Calculated properties

BaCu₄O₅ in C2/m by r²SCAN => largest atomic moment 0.59 μB, magnetisation 0.00 T
Ta₂MnB₄ in Immm by r²SCAN => largest atomic moment 3.17 μB, magnetisation 0.00 T, size of the spin polarisation at Fermi level 0.00 %, lead of parallel spins over the best other order -18 meV per magnetic atom
YFe₃Ir₂ in P6/mmm by r²SCAN => largest atomic moment 3.15 μB, magnetisation 0.00 T, size of the spin polarisation at Fermi level 0.00 %, lead of parallel spins over the best other order -24 meV per magnetic atom
BiCrBPTe₆ in R3̄ by r2SCAN+rVV10 => largest atomic moment 3.10 μB, magnetisation 0.12 T, lead of parallel spins over the best other order 1 meV per magnetic atom
FeCo₃ in P6̄m2 by r²SCAN => largest atomic moment 2.82 μB, magnetisation 2.13 T, size of the spin polarisation at Fermi level 70 %, lead of parallel spins over the best other order 118 meV per magnetic atom
Sc₄N in Cmce by r²SCAN => largest atomic moment 0.27 μB, magnetisation 0.35 T, size of the spin polarisation at Fermi level 55 %, lead of parallel spins over the best other order 19 meV per magnetic atom
Cr₂IrSe₅ in P2/c by r2SCAN+rVV10 => largest atomic moment 2.98 μB, magnetisation 0.44 T, size of the spin polarisation at Fermi level 16 %
NbOF in P2/m by r²SCAN => largest atomic moment 0.44 μB, magnetisation 0.00 T, size of the spin polarisation at Fermi level 0.00 %, lead of parallel spins over the best other order -11 meV per magnetic atom